DFT results

ScMgTi [P4/nmm, #129] was studied in r2SCAN meta-GGA, where its N(EF) equals 0.77 per eV per atom.
Ca3Ga2Ge3 [Cmcm, #63] was studied in r2SCAN meta-GGA, where its N(EF) equals 0.37 per eV per atom.
Sr2RhCu3As4 [P-4m2, #115] was studied in r2SCAN meta-GGA, where its N(EF) equals 0.37 per eV per atom.
strontium diazenide (SrN2) [I4/mmm, #139] was studied in r2SCAN meta-GGA, where its N(EF) equals 0.038 per eV per atom.
Within r2SCAN+U, Sr2Ti2O5 [C2/m, #12] is found to have a N(EF) of 0.11 per eV per atom.
Pd6Sb2P [P-62m, #189] was studied in r2SCAN meta-GGA, where its N(EF) equals 0.55 per eV per atom.
Mn3CrTe4 [P-3m1, #164] was studied in r2SCAN meta-GGA, where its N(EF) equals 0.51 per eV per atom.
ScIr6Ga5 [Immm, #71] was studied in r2SCAN meta-GGA, where its N(EF) equals 0.28 per eV per atom.
Within r2SCAN meta-GGA, ZrCu2 [P6/mmm, #191] is found to have a N(EF) of 0.43 per eV per atom.
Within r2SCAN meta-GGA, CaFe3Si2 [P6_3/mmc, #194] is found to have a N(EF) of 0.46 per eV per atom.
Within r2SCAN meta-GGA, Y3RuSi2 [Pnma, #62] is found to have a N(EF) of 0.51 per eV per atom.
BiNiTe [Pmn2_1, #31] was studied in r2SCAN meta-GGA, where its N(EF) equals 0.61 per eV per atom.
Within r2SCAN meta-GGA, Ti4InC2 [R-3m] is found to have a N(EF) of 0.49 per eV per atom.
MnIn2Se2S2 [R3m, #160] was studied in r2SCAN+rVV10, where its N(EF) equals 0.033 per eV per atom.
Within r2SCAN meta-GGA, YAu2 [I4/mmm, #139] is found to have a N(EF) of 0.35 per eV per atom.
Co3MnTe4 [P-43m, #215] was studied in r2SCAN meta-GGA, where its N(EF) equals 0.15 per eV per atom.